Simulation summary

At the DFT (PBEsol) level, EuAgSn3 in I4mm shows a formation energy of -0.4 eV per atom.
At the MS0 level, HgMg4S2Te3 in R3m (remark: doubtful: it includes the strain energy of another functional's geometry) shows a formation energy of -1.0 eV per atom.
At the DFT (PBEsol) level, Zr2InMg in P4/mmm shows a formation energy of -0.2 eV per atom.
At the optB88-vdW level, In4PBi2Sb in P-4m2 shows a formation energy of 0.0 eV per atom.
At the r2SCAN+rVV10 level, HgGa4As4Se in R3m (remark: doubtful: it includes the strain energy of another functional's geometry) shows a formation energy of -0.4 eV per atom.
At the DFT (PBEsol) level, RbHgScF6 in P312 shows a formation energy of -2.9 eV per atom.
According to vdW-DF3-opt2, Mg2Rh4ZnSi in P4/mmm (remark: doubtful: it includes the strain energy of another functional's geometry) has a formation energy of -0.6 eV per atom.
At the r2SCAN+D3(BJ) level, Cu2TeCl6 in R-3 shows a formation energy of -0.7 eV per atom.
According to DFT (PBEsol), SrNiTeO6 in P312 has a formation energy of -1.5 eV per atom.
According to DFT (PBEsol), Sn2Se3S in Fmm2 has a formation energy of -0.2 eV per atom.
According to DFT-LDA, HfNi4Pt in F-43m (remark: doubtful: it includes the strain energy of another functional's geometry) has a formation energy of -0.5 eV per atom.
According to HSE06 hybrid DFT, VAlO2 in R-3m (remark: doubtful: the cells may be in different spin or electronic states, so their differences needn't come from the stated change) has a formation energy of -1.9 eV per atom.
According to DFT (PBEsol), Zr3Nb3C4 in C2 has a formation energy of -0.6 eV per atom.
According to r2SCAN meta-GGA, Ta2NbSiC4 in P3m1 has a formation energy of -0.1 eV per atom.
At the r2SCAN+D3(BJ) level, β-NaN3 (remark: doubtful: it includes the strain energy of another functional's geometry) shows a formation energy of -0.2 eV per atom. As measured, it has a formation enthalpy of 21.7 kJ/mol, or 0.0562 eV/atom (298.15 K).
At the r2SCAN meta-GGA level, Pd5AgTe in P4/mmm shows a formation energy of -0.2 eV per atom.
At the DFT (PBEsol) level, Ti4N in Pm-3m shows a formation energy of -0.8 eV per atom.
At the PET-OMAD-S (machine-learned potential) level, Hg4MgSeTe4 in R3m shows a formation energy of -0.3 eV per atom.
According to DFT-LDA, CsYS2O8 in P-3m1 has a formation energy of -2.5 eV per atom.
At the HSE06 hybrid DFT level, Al3P2As in P63mc (remark: doubtful: it includes the strain energy of another functional's geometry) shows a formation energy of -0.7 eV per atom.
According to rVV10, La3Hf2ScGa6 in Cmmm (remark: doubtful: it includes the strain energy of another functional's geometry) has a formation energy of -0.4 eV per atom.
At the SCAN+rVV10 level, ScSeF in P4/nmm shows a formation energy of -2.9 eV per atom.
At the MS-B86bl level, TiSi3C4 in P3m1 shows a formation energy of -0.2 eV per atom.
According to PET-MAD-S 1.6 (machine-learned potential), KVCl6 in F-43m has a formation energy of -1.5 eV per atom.